First-principles data

single Ru adatom on one pseudomorphic layer of Co grown on Cu(100) / PBEsol (remark: the same calculation in r2SCAN+rVV10 missed its lab check on metal adatoms; the added element's arrangement is assumed; one such structure, met by chance) / adsorption energy from the free atom, once it has entered or rearranged the surface: -6.998 eV
a single Ru adatom at an A step (with a square microfacet), with Ag in every third site of its edge, of Ru(0001) / PBEsol (remark: the same calculation in r2SCAN+rVV10 missed its lab check on metal adatoms; the added element's arrangement is assumed; one such structure, met by chance) / adsorption energy from the free atom, once it has entered or rearranged the surface: -7.787 eV